DFT results

| Formula | Case | Method | Remark | Result |
|---|---|---|---|---|
| CHC* → C2* + H* on Mo(110) precovered with 14.3 O/nm² | slab cell with a surface area of 1.12 nm² | RPBE//rev-vdW-DF2 | the surface itself rearranges; the layer rearranges into a higher form than its reference, and a lower one may exist; the search may have missed a lower arrangement of the layer; no saddle, and the path may rise further | peak energy of the proposed reaction pathway with respect to the adsorbed reactant 2.17 eV |
| first intermediate in the aqueous cleavage of the Si-N bond of Si(NHSiH3)(NH2)2-NH2 (a cluster model of silicon nitride) by water | 3 further explicit waters, in pure water, associative path; at this point: adduct | B3LYP-D4/C-PCM | - | interatomic distance r(Si-N) for the bond to the departing group 1.758 Å; d(Si–O) of the new bond 1.756 Å; entering group–reaction centre–leaving group bond angle 92 degrees |